First-principles data

We ran scalar-relativistic PBE0 on the lithium–rhodium neutral-atom pair in isolation (lowest-lying state found, measured from the free-atom dissociation limit) (remark: not checked against measurements) and found that its two-body interaction energy at 0.1 Å separation is 9135.5 eV, its two-body interaction energy at 0.125 Å separation is 6291.1 eV, its two-body interaction energy at 0.15 Å separation is 4553.1 eV, its two-body interaction energy at 0.2 Å separation is 2671.5 eV, its two-body interaction energy at 0.25 Å separation is 1733.1 eV and its two-body interaction energy at 0.3 Å separation is 1173.0 eV.
We ran scalar-relativistic r²SCAN on the magnesium–nickel neutral-atom pair in isolation (lowest-lying state found, measured from the free-atom dissociation limit) (remark: not checked against measurements) and found that its two-body interaction energy at 1.6 Å separation is 3.007 eV, its two-body interaction energy at 1.8 Å separation is 0.879 eV, its two-body interaction energy at 2 Å separation is -0.417 eV and its two-body interaction energy at 2.2 Å separation is -0.957 eV.
When the niobium–antimony neutral-atom pair in isolation (lowest-lying state found, measured from the free-atom dissociation limit) is calculated with scalar-relativistic Hartree-Fock (remark: not checked against measurements), the two-body interaction energy at 0.35 Å separation is 8289.5 eV, the two-body interaction energy at 0.4 Å separation is 5686.0 eV, the two-body interaction energy at 0.45 Å separation is 4069.5 eV, the two-body interaction energy at 0.5 Å separation is 3020.2 eV, the two-body interaction energy at 0.6 Å separation is 1749.1 eV and the two-body interaction energy at 0.7 Å separation is 1026.8 eV.
We ran scalar-relativistic ωB97M-V on the nitrogen–cesium neutral-atom pair in isolation (lowest-lying state found, measured from the free-atom dissociation limit) (remark: not checked against measurements) and found that its two-body interaction energy at 0.2 Å separation is 7103.5 eV, its two-body interaction energy at 0.25 Å separation is 4384.1 eV, its two-body interaction energy at 0.3 Å separation is 2892.2 eV, its two-body interaction energy at 0.35 Å separation is 2016.2 eV, its two-body interaction energy at 0.4 Å separation is 1454.4 eV and its two-body interaction energy at 0.45 Å separation is 1064.7 eV.
When the technetium–osmium neutral-atom pair in isolation (lowest-lying state found, measured from the free-atom dissociation limit) is calculated with scalar-relativistic r²SCAN (remark: not checked against measurements; r2SCAN's free Tc atom has a configuration that isn't the lowest in CCSD(T); lacks spin-orbit coupling, which matters here), the two-body interaction energy at 1.8 Å separation is -2.231 eV and the two-body interaction energy at 2 Å separation is -3.534 eV.
We ran scalar-relativistic LDA on an isolated pair of neutral Zn and Te atoms (lowest electronic state found, relative to the separate atoms) (remark: not checked against measurements) and found that its two-body interaction energy at 0.3 Å separation is 9464.4 eV, its two-body interaction energy at 0.35 Å separation is 6357.8 eV, its two-body interaction energy at 0.4 Å separation is 4474.2 eV, its two-body interaction energy at 0.45 Å separation is 3175.3 eV, its two-body interaction energy at 0.5 Å separation is 2260.9 eV and its two-body interaction energy at 0.6 Å separation is 1234.4 eV.
We ran scalar-relativistic ωB97M-V on the beryllium–silicon neutral-atom pair in isolation (lowest-lying state found, measured from the free-atom dissociation limit) (remark: not checked against measurements) and found that its two-body interaction energy at 1.2 Å separation is 11.21 eV, its two-body interaction energy at 1.3 Å separation is 7.652 eV, its two-body interaction energy at 1.4 Å separation is 4.922 eV, its two-body interaction energy at 1.5 Å separation is 2.662 eV, its two-body interaction energy at 1.6 Å separation is 1.059 eV and its two-body interaction energy at 1.8 Å separation is -0.672 eV.
We ran scalar-relativistic PBE0 on an isolated pair of neutral Si and Cu atoms (lowest electronic state found, relative to the separate atoms) (remark: not checked against measurements) and found that its two-body interaction energy at 0.5 Å separation is 788.7 eV, its two-body interaction energy at 0.6 Å separation is 457.7 eV, its two-body interaction energy at 0.7 Å separation is 268.8 eV, its two-body interaction energy at 0.8 Å separation is 153.8 eV, its two-body interaction energy at 0.9 Å separation is 89.88 eV and its two-body interaction energy at 1 Å separation is 54.16 eV.